First-principles data

## mono-F-terminated Si(100)-(2×1) (one F bonded to each dimer atom), etch step Cl(g) → Cl (on the site's own Si), with the surface's Si-Si parted (the first reaction of Cl• near the Si-Si dimer bond of (*Si)2(*SiF)SiF), 1.18 nm² supercell
r2SCAN+rVV10 results
remark: the path was followed in a higher electronic state
Si-Cl distance of the newly formed bond in the product: 2.07 Å

## Si$_{0.5}$Ge$_{0.5}$(100) with coadsorbed OH (on every dimer Si) and H (on every dimer Ge) in an alternating-side pattern along the row, etch step (*Ge)2(*GeH)Si(OH) + HCl(g) → (*Ge)(*GeH)SiCl(OH) + *GeH (HCl breaking the Si-Ge back bond), Si site, starting coordination 1 O (1.66 Å) + 3 Ge (2.38, 2.39, 2.46 Å), rupture of the 2.39 Å bond, lateral cell area 1.22 nm²
r2SCAN+rVV10 results
remark: one random arrangement of the alloy
product Si-Cl bond length (new bond): 2.07 Å
product Ge-H bond length (new bond): 1.54 Å